Calculated properties

| formula | symmetry | system | theory | remark | result |
|---|---|---|---|---|---|
| 2×1-reconstructed clean Ge(001) | - | reaction As (adatom) + Ge (top layer) → As (top layer) + Ge (adatom) (an adatom's exchange into the top layer), A = 2.56 nm² per surface cell | rev-vdW-DF2//r2SCAN+rVV10 | not checked against measurements | activation energy 0.83 eV; reverse barrier height Eb,rev 0.90 eV |
| Y_Hf–V_O pair at the 180° domain wall lying in the (010) plane of the polar o-phase (Pca2₁) of Hf0.5Zr0.5O2 | - | with the tetragonal pattern reversed and the polar layers in register, which is locally Pbca, cations ordered in planes that alternate along c, charge +1, defect at (0, 0, 0) and (0.25, -0.25, 0.25) of the non-polar parent's cell, 3-fold O site, one defect per 53 Å² of wall | HSE06 on r2SCAN+rVV10 geometries | not checked against measurements; uncorrected for its images' field, which can attract the wall | energy of attraction between the defect and the domain wall (negative if they repel) 0.024 eV; abs(E_domain 1 − E_domain 2) of the defect 0.000 eV |
| amorphous InGaZnO4 with a low mass density of 5.24 g cm⁻³ | - | O atom (bonded to 2 In, 1 Ga and 1 Zn at 1.88 to 2.21 Å), defect-free, melt-quenched sample 3 | LAK on r2SCAN geometries | such values missed their lab check; a learned potential made the glass | ¹⁷O quadrupole coupling C_Q (eQV_zz/h) 2.74 MHz |
| single gas-phase pair of neutral Cu and Rb atoms | - | lowest-energy state found, with respect to the isolated atoms | scalar-relativistic CCSD(T) | not checked against measurements | E_int at R = 2.4 Å -0.997 eV |
| gaseous Rh(allyl)(CO)3⁺ | - | doublet, cation of: (allyl)tricarbonylrhodium | ωB97X-D3(BJ) | - | lowest Hirshfeld ligand spin population ρs(CO) 0.04; highest CO ligand spin population (Hirshfeld) 0.10 |
| HF-mediated hydrolytic Ge–Ge scission of GeH2(GeH3)-GeH3, a cluster model for germanium, in water | - | reactants plus 3 explicit H2O, etchant conc. 1 M, direct non-adduct route | LC-ωPBE-D3(BJ)/SMD//B3LYP-D4 | this method missed its lab check | Gibbs free energy of the reactant complex relative to the separated reactants at 25 °C 25.2 kJ/mol; Gibbs energy of the transition state relative to the separated reactants (Ge-O forms, Ge-Ge breaks and H transfer, 25 °C) 177.1 kJ/mol; free energy of the product complex with respect to the isolated reactants at 25 °C 40.7 kJ/mol |
| monoclinic gallia | - | Sb_Ga, oct. Ga site, charge state 0 | DFT (r2SCAN) | - | minimum principal value of the onsite force-constant tensor Φii of the antimony atom 12.9 eV/Å²; on-site force constant of Sb along the intermediate principal axis 16.2 eV/Å²; Sb self-force constant along the stiffest principal axis 18.6 eV/Å² |
| wurtzite aluminium nitride | P6_3mc | N_Al, charge +1, spin 1/2, about Cs symmetry, nucleus: N with 1 N at 1.45 Å and 3 Al at 1.98 to 2.09 Å, 1.45 Å from the atom with the most spin, mean of 2 alike | hybrid DFT (HSE06) | - | a_iso(¹⁴N) 1.83 MHz; nitrogen-14 anisotropic hyperfine parameter (A∥ − a)/2 4.64 MHz; ¹⁴N nuclear quadrupole coupling constant 5.95 MHz; η 0.17; net unpaired spin inside the atomic Voronoi polyhedron 0.070 electrons; integrated s spin density inside the atomic PAW sphere 0.001 electrons |
| clean GaAs(110) surface | - | Hf atom (bonded to 4 Cl, and to 2 As and Ga of the surface) of intact adsorbed HfCl4, adsorption density 0.74 nm⁻² | r2SCAN ΔSCF on r2SCAN+rVV10 geometries | not checked against measurements; less sure, as electrons probably drifted into a level that the hole pulls down; less sure for a transition metal in a compound | hafnium 4f7/2 core-electron binding energy shift (ΔCEBE) from Hf bonded to 4 Cl in gaseous HfCl4 -2.10 eV; final-state contribution to the Hf 4f7/2 core-level shift relative to Hf bonded to 4 Cl in gas-phase HfCl4 -2.05 eV |
| substrate-free HfO2 film 5 cation layers thick, cut parallel to the (-111) plane of the monoclinic P21/c crystal | - | 2 O replaced by 2 F apiece on each surface per 44 Å² cell | r2SCAN+rVV10 | not checked against measurements | mean d(M–O_3c) at the surface 2.08 Å; average Bader charge of surface O_3c -1.29 e; mean d(M–O_4c) at the surface 2.18 Å; average Bader charge of surface O_4c -1.34 e |
| alpha-quartz silicon dioxide | P3_221 | N_O–Ga_Si pair, charge -1, C1 symmetry, atom: the defect's N, with 1 Si and 1 Ga as neighbours | DFT (r2SCAN) | - | Einstein frequency along the stiffest axis (all other atoms fixed) 881 1/cm; Einstein-oscillator wavenumber ν̃_E for one atom vibrating along its second-stiffest axis in an otherwise rigid lattice 463 1/cm; single-atom vibrational frequency in the softest direction with all other atoms frozen 275 1/cm |
| decomposition of adsorbed H2O to adsorbed OH and adsorbed H on silicon-terminated CoSi2(111) with 16.1 preadsorbed silicon atoms per square nanometer | - | in-plane cell area 1.12 nm² | rev-vdW-DF2 | not checked against measurements | ΔrE for separately adsorbed species -1.26 eV |
| interstitial C near the interface of SiO2 with the ±c faces of 4H-SiC | - | 0.9 Å into amorphous SiO2 from interface 2 (C face, (000-1), of 4H-SiC), bonded to 2 O + 1 Si at charge +1 and to 2 O + 2 Si at charge -2 | TASK | one site in one model; includes a wider rearrangement of the stack; the defect moves or rebonds away from this site; its depth differs with its charge; the same calculation in HSE06 missed its lab check | effective correlation energy U_eff at charge state 0 3.38 eV |
| outward diffusion of B at the Si-terminated TaSi2(10-12) surface | - | 1.0 B atoms/nm², from its most stable site up to 2.15 Å deep to that on the surface | r2SCAN+rVV10 + harmonic transition-state theory on rescaled rev-vdW-DF2 geometries and vibrations | not checked against measurements | log₁₀(k/s⁻¹) at 200 °C 2.2; log₁₀(k/s⁻¹) at 300 °C 4.1; log₁₀(k/s⁻¹) at 400 °C 5.4 |
| single gas-phase pair of neutral Ne and Xe atoms | - | lowest-energy state found, with respect to the isolated atoms | scalar-relativistic MP2 | the same calculation in r2SCAN missed its lab check on noble gases' repulsion below 80 eV | E_int at R = 3.25 Å 0.019 eV |
| amorphous Al2O3 with 7.2 OH per 100 Å² of surface | - | reaction O-H* + SiH3Me → O-SiH2Me* + H2 (SiH3Me = methylsilane), 1.11 nm² periodic slab, gas held at 10 Pa | transition-state theory on rev-vdW-DF2//r2SCAN+rVV10 | this method missed its lab check on sticking probabilities; a higher saddle may lie on the way; includes a surface proton's move; one patch of a glass that a learned potential made; other bonds change too; the slab has a lower form | Arrhenius Ea of the reaction from the adsorbed state at 250 °C 0.67 eV; log10 k_fwd (k_fwd in s⁻¹, adsorbed reactant) at 250 °C 4.0 |
| the reaction 3/2 Ir(s) + O3(g) → 3/2 IrO2(s) | - | - | rev-vdW-DF2 | not checked against measurements | electronic energy change of the reaction, ΔE -5.52 eV; ΔG at 200 °C with each gas at 1 bar -4.38 eV; ΔG at 300 °C with each gas at 1 bar -4.16 eV; ΔG at 400 °C with each gas at 1 bar -3.93 eV |
| polar Pca2₁ phase of HfO2 with 9.38 cat.% Ce | - | mechanically free, single Hf29Ce3O64 SQS, monodomain, long axis as 1, polarization as 3, sign of P taken from the fluorite reference | DFT-PBEsol | not checked against measurements | d33 -2.6 pm/V; d31 -2.4 pm/V; d32 -1.6 pm/V; d15 -2.1 pm/V; d24 8.1 pm/V; film piezoelectric modulus d33,f under substrate clamping, along c -3.90 pm/V |
| amorphous In-Ga-Zn oxide (In:Ga:Zn = 2:3:1) | - | In atom (neighbours O at 2.06, 2.09, 2.17, 2.21, 2.22 and 2.31 Å; nearest metal Ga at 3.26 Å), defect-free, quenched sample 2 | HSE06 ΔSCF on r2SCAN geometries | not checked against measurements; a learned potential made the glass | In 3d XPS binding energy shift vs. the mean over In atoms in the defect-free film -0.65 eV |
| gas-phase reaction Cd(NEt2)2 → CdH(NEt2) + EtN=CHMe | - | - | transition-state theory on PBE0-D3(BJ) | not checked against measurements | log10 of the high-pressure-limit unimolecular rate constant k∞ in s⁻¹ at 200 °C -6.2; log10 of the high-pressure-limit unimolecular rate constant k∞ in s⁻¹ at 300 °C -2.8; log10 of the high-pressure-limit unimolecular rate constant k∞ in s⁻¹ at 400 °C -0.4 |
| aqueous cleavage of the Si-P bond of SiH2(OH)-PH2 (a cluster model of phosphorus-doped silicon) by OH⁻ | - | with 3 extra explicit water molecules and 1 M etchant, via an associative route | DLPNO-CCSD(T)/CBS//B3LYP-D4 plus ωB97M-V/SMD solvation | this method missed its lab check | Δ‡G at 25 °C (greatest increase from the reactants or any preceding local minimum) 65.1 kJ/mol; log₁₀(k_TST/s⁻¹) per bond (25 °C, [etchant] = 1 M) 1.4 |
| anatase TiO2 | I41/amd | Ge on Ti's site, in its lowest form at each charge | DD-r2SCAN | not checked against measurements | donor level (0/+) above Ev 0.81 eV; rate of change with pressure of ET − EV for the (+1/0) level -12 meV/GPa; pressure derivative of the (+1/0) level depth below the conduction-band minimum 11 meV/GPa |
| cyclo[CCHCH(O)CHCHCH] surface species on molybdenum (321) | - | - | rev-vdW-DF2 | - | net adsorbate charge (Bader partitioning of the electron density) -2.00 e; ΔΦ_ads at an area of 1.11 nm² per adsorbate -0.43 eV; highest harmonic vibrational frequency of the adsorbate 3072 1/cm |
| Ni(PF3)3* → Ni(PF3)2* + PF3* on Al/Ni-terminated NiAl(110) | - | - | RPBE//rev-vdW-DF2 | this method puts whole depositions too far uphill | ΔrE for separately adsorbed species -0.38 eV |